- TiZnCd2 (P4/mmm): TM density of states within about 0.2 eV of the Fermi level 0.876 states/eV per atom, mean Fermi velocity 3.345 10⁵ m/s
- CaScSeS (R3m), lattice fixed to that of CaYSeS: MS2 density of states within about 0.2 eV of the Fermi level 0.504 states/eV per atom, mean Fermi velocity 4.268 10⁵ m/s
- BaPdZn3 (Pm-3m): LAK density of states within about 0.2 eV of the Fermi level 0.423 states/eV per atom
- Ta2W3Mo4 (P-3m1): LDA (VWN) density of states within about 0.2 eV of the Fermi level 0.444 states/eV per atom
- Y2Pt4In3 (P-3m1): LDA (VWN) density of states within about 0.2 eV of the Fermi level 0.473 states/eV per atom
- CoCu4In (F-43m), -0.8% biaxial strain in the (001) plane: PBEsol density of states within about 0.2 eV of the Fermi level 0.774 states/eV per atom, spin polarisation near the Fermi level -50.42 %, largest spin moment on one atom 1.079 μB, energy relative to the unstrained cell 1.116 meV/atom, mean in-plane stress, positive in tension -1.393 GPa
- MnAgIn2Te4 (I-42m): HSE06 density of states within about 0.2 eV of the Fermi level 0.299 states/eV per atom, spin polarisation near the Fermi level -26.71 %, largest spin moment on one atom 4.601 μB
- Zr4FeCo (I422): PBEsol density of states within about 0.2 eV of the Fermi level 0.991 states/eV per atom
- SrAg2Pb2 (P4/nmm): HSE06 (remark: doubtful) density of states within about 0.2 eV of the Fermi level 0.482 states/eV per atom
- Mg2Sn2Se3Te (Amm2): rVV10 density of states within about 0.2 eV of the Fermi level 0.038 states/eV per atom
- HfZrSnSe6 (P3m1): optB88-vdW density of states within about 0.2 eV of the Fermi level 0.392 states/eV per atom
- TiMnFePt (Pmmm), -1.2% axial strain in the [001] direction: r2SCAN (remark: doubtful) density of states within about 0.2 eV of the Fermi level 0.577 states/eV per atom, mean Fermi velocity 3.084 10⁵ m/s, spin polarisation near the Fermi level -78.28 %, largest spin moment on one atom 3.602 μB, energy relative to the unstrained cell 0.521 meV/atom, uniaxial stress, positive in tension -0.476 GPa